amorphous In-Ga-O with In:Ga = 1:5, 60 Ga atoms, no defects, quench #7; r²SCAN (remark: not checked against measurements; a learned potential made the glass); site-averaged Ga 1s binding energy shift ΔE_B neglecting final-state effects for the 26 atoms with a first coordination shell of 4 O, relative to the overall Ga average 0.17 eV; site-averaged Ga 1s binding energy shift ΔE_B neglecting final-state effects for the 29 atoms with a first coordination shell of 5 O, relative to the overall Ga average -0.12 eV; site-averaged Ga 1s binding energy shift ΔE_B neglecting final-state effects for the 5 atoms with a first coordination shell of 6 O, relative to the overall Ga average -0.18 eV